DFT results

Formula & Symmetry & Case & Theory & Remark & Result \\
\hline
GeBi4Te7 & P-3m1 & Hg substituting for Bi (site 1 of 2), 1 in 12 & rev-vdW-DF2 & - & substitution energy 1.08 eV \\
GeNiSiY & Cmcm, no. 63 & - & PET-OMat-S (machine-learned potential) & - & lowest optical phonon at the zone centre (negative if imaginary) 69.49 cm⁻¹ \\
BeCdS$_4$Zn$_2$ & R3m, no. 160 & neutral interstitial Cu atom, 32-site supercell & GGA-PBEsol & - & calculated widest gap near the Fermi level 1.202 eV; calculated gap between filled and empty levels 0.000 eV \\
SrY2O4 & Fd-3m & - & OFR2 & - & hole mass (harmonic mean over directions) 1.524 m_e \\
InN$_6$Sc$_3$Y$_2$ & P2/m, no. 10 & neutral Sc on the Y site, 24-atom supercell, referenced to the pure elements & BLYP & doubtful: it includes the strain energy of another functional's geometry & formation energy -0.77 eV \\
Ba$_5$GaSi$_2$ & I4/mcm, no. 140 & neutral Ba monovacancy (13-fold site), 32-site supercell & GGA-PBEsol & - & density of states within about 0.4 eV of the Fermi level 0.928 states/eV per atom \\
O$_5$SrTiV & C2/c, no. 15 & substitutional Rb on the Sr site, on 1 of 4 sublattice sites & GGA-PBEsol & - & substitution energy 2.27 eV \\
AgRhTi$_4$ & P4/mmm, no. 123 & - & GGA-PBEsol & without LO-TO splitting & highest zone-center phonon frequency 329 cm-1 \\